DFT results

According to r²SCAN+rVV10, a neutral vacant Pt site (site 4 of 5) in tetragonal MoCoPt14 (space group P4/mmm, tetragonal) (vs. pure elements, 32 atoms/cell) (remark: doubtful: it includes the strain energy of another functional's geometry) has a formation energy of 1.6 eV. At the hybrid DFT (HSE06) level, the rhombohedral Hf3ZrN3(11-20) surface (space group R3m, rhombohedral) (film 4.8 angstroms in thickness) shows a work function of 3.4 eV. At the rev-vdW-DF2 level, monoclinic Al3InSe4 (space group Cm, monoclinic) shows a volume of 26 Å³ per atom. According to rVV10, VSn3S4Te4 (space group P3m1) has a density of states within about 0.4 eV of the Fermi level of 0.537 states/eV per atom, a spin polarisation near the Fermi level of 26.23 % and a largest spin moment on one atom of 1.387 μB. According to DFT (r2SCAN), the tetragonal MnCu4S5(100) surface (space group I-4, tetragonal) (film 4.0 angstroms in thickness) (remark: doubtful) has a work function of 5.6 eV. According to optB88-vdW, a neutral Lu vacancy in LuAl3C3 (space group P63/mmc) (56-atom cell, from the pure elements) (remark: doubtful: it includes the strain energy of another functional's geometry) has a formation energy of 5.9 eV. At the DFT (r2SCAN) level, orthorhombic InAl3As2P2 (space group Pmm2, orthorhombic) shows a volume of 23 Å³ per atom. At the PET-OMat-S (machine-learned potential) level, Mg-site Pb (4-fold site) in trigonal Mg2Ge (space group P31m, trigonal) (site fraction 1/18) shows a substitution energy of 1.3 eV. At the PBEsol+DMFT level, the rhombohedral Ni4Zn(10-11) surface (space group R-3m, rhombohedral) (film 6.5 angstroms in thickness) shows a largest lasting moment of a d shell in the paramagnet of 0.706 μB, a largest instantaneous moment of a d shell of 1.038 μB and a mass enhancement of the quasiparticles of 2.873. According to TASK, Ti-site Nb in orthorhombic K2TiAs2 (space group Ibam, orthorhombic) (site fraction 1/6) has a net spin moment of the cell of 1 μB and a largest spin moment on one atom of 0.450 μB. According to hybrid DFT (HSE06), a neutral Sn-on-Si antisite (site 1 of 3) in monoclinic Sn7Ge6Si3 (space group Pm, monoclinic) (32-atom simulation cell) has a computed gap between filled and empty levels of 0.000 eV. At the MACE-MPA-0 (machine-learned potential) level, tetragonal Pt3NiAl4 (space group P4/mmm, tetragonal) (remark: doubtful: it relaxed to a cell whose proportions differ from the given one's by over 8%) shows an elastic constant C44 of 72.50 GPa and a Poisson's ratio (Hill average) of 0.369. According to EAM (force field), tetragonal Pt4Ni5PdCu2 (space group I4mm, tetragonal) has a bulk modulus of 178 GPa. At the HSE12s level, Ti3Ni4 (space group R-3) shows a density of states within about 0.4 eV of the Fermi level of 0.521 states/eV per atom. At the hybrid DFT (HSE06) level, the trigonal KLiMnCl6(11-20) surface (space group P312, trigonal) (film 6.2 angstroms in thickness) shows a computed band gap of 2.5 eV. At the hybrid DFT (HSE06) level, rhombohedral Y2GaTe (space group R-3m, rhombohedral) shows a computed band gap of 0.0 eV. At the rMS-RPBEl level, a neutral vacant Sc site in rhombohedral Sc2IrNi3 (space group R-3m, rhombohedral) (vs. pure elements, 24 atoms/cell) (remark: doubtful: it includes the strain energy of another functional's geometry) shows a formation energy of 2.6 eV. At the DFT (r2SCAN) level, the rhombohedral V4W(10-11) surface (space group R-3m, rhombohedral) (film 10.6 angstroms in thickness) shows a work function of 3.8 eV. At the DFT (PBEsol) level, a neutral vacant Y site in a sheet of YHSe2 (vs. pure elements, 32 atoms/cell) shows a formation energy of 7.3 eV. At the DFT (r2SCAN) level, the tetragonal Cs2CaCl2I2(100) surface (space group I4/mmm, tetragonal) (film 10.8 angstroms in thickness) shows a computed smallest direct gap of 4.558 eV. At the DFT-LDA level, rhombohedral Nb2Cr3Si (space group R-3m, rhombohedral) shows a density of states within about 0.4 eV of the Fermi level of 0.691 states/eV per atom. According to TM, a (010) film of AgAlTe2 (about 9 Å thick ({110} on the underlying cubic axes), with S for the outermost Te) has an ionization energy of 5.8 eV. Experimentally, Bi2Se3 (tetradymite, R-3m) has a band gap of 0.27 eV (298 K). According to hybrid DFT (HSE06), orthorhombic Bi2Se3 (space group Pnma, orthorhombic) has a computed band gap of 1.5 eV. At the DFT (PBEsol) level, a (11-20)-oriented slab of YCuP (about 8 Å thick, orientation given in the ordered crystal's axes, with silver in place of the outermost copper) shows a mean distance to the nearest neighbour of 2.462 Å, a height between the outermost atoms of 6.801 Å and a distance from a replaced site to the nearest atom of the rest of the film of 2.453 Å. In experiments on NiSi (Pnma), the work function is 4.82 eV. At the DFT-LDA level, the MnP-type NiSi(001) surface (space group Pnma, orthorhombic) (film 8.3 angstroms in thickness) shows a work function of 4.5 eV. According to r²SCAN+SOC, the tetragonal Ag2In2Sn(101) surface (space group P4/mbm, tetragonal) (film 9.1 angstroms in thickness) (remark: doubtful) has a density of states within about 0.2 eV of the Fermi level of 0.360 states/eV per atom. At the PBEsol0 level, Se-site As (next to 1 Be) in monoclinic MgBeSe2 (space group Cm, monoclinic) (site fraction 1/24) shows a computed gap between filled and empty levels of 1.964 eV, a net spin moment of the cell of 1 μB and a largest spin moment on one atom of 0.328 μB. According to DFT (PBEsol), the (001) surface of Zr8Si (space group I4/mmm) (8.4 Å film) has a surface energy of 1.7 J/m². According to DFT (r2SCAN), a neutral vacant Al site (site 3 of 6) in trigonal Ir3RhAl6 (space group P3m1, trigonal) (vs. pure elements, 30 atoms/cell) has a formation energy of 3.4 eV. At the r²SCAN+SOC level, La6AlBi (space group P4/mmm) shows a density of states within about 0.4 eV of the Fermi level of 1.176 states/eV per atom. At the DFT (r2SCAN) level, the (100) surface of MgCd4Se5 (space group I-4) (19.1 Å film) shows a surface energy of 0.7 J/m². According to WC, the hexagonal NbV2(10-10) surface (space group P6_3/mmc, hexagonal) (film 13.1 angstroms in thickness) has a density of states within about 0.2 eV of the Fermi level of 1.095 states/eV per atom.